Calculated properties

[rev-vdW-DF2] GeC11F24 [Pc], no spin: calculated Eg = 1.62 eV
[HSE06 (on a learned potential's structures, which DFT didn't relax again where its forces were small, with any size correction from that potential's own relaxations, and in HSE06's lattice)] ThB4O8 [C2/c], ion: O, by: vacancy, directions: 1: V_O hopping barrier E_mig for the easiest percolating pathway at the HSE06 level = 2.33 eV
[r²SCAN] YAgF4 [P3], (01-11) surface: surface energy γ = 0.69 J m⁻²
[r2SCAN+rVV10] BaLa2Te4 [I-42d]: volume per atom = 34.3 Å³ per atom
[r²SCAN] CsSc2S3 [P-3m1]: surface energy γ of the lowest-energy face in its most stable termination = 0.35 J m⁻², WF of the most easily formed facet in its most stable termination = 1.98 eV
[r²SCAN] Ca4MgPt3 [I4/mcm]: volume per atom = 22.5 Å³ per atom
[r²SCAN] Cs2NdTbTe4 [Pmma]: volume per atom = 41.0 Å³ per atom
[r2SCAN+rVV10] NaSbO2(OH)2 [P21/c]: shear modulus μ = 59 GPa, Young's modulus = 143 GPa
[r2SCAN+rVV10] Mg3Nb6O11 [P-3m1], (0001)-oriented surface: electron affinity Eea calculated with a semilocal XC functional = 2.93 eV, VBM depth below vacuum (semi-local functional) = 3.41 eV
[r2SCAN+rVV10] MnGeF8 [C2/m]: magnetization M = 0.00 μ_B/atom
[r²SCAN] HfTa3Si2 [Cmmm]: D_calc = 13.03 g/cm³, energy relative to the most stable decomposition products = 27 meV/atom, cohesive energy (E_coh) = 7.25 eV/atom, N(EF) = 0.53 per eV per atom
[r²SCAN] NiAu31Tl15GeAs4P28 [Pm]: magnetization M = 0.00 μ_B/atom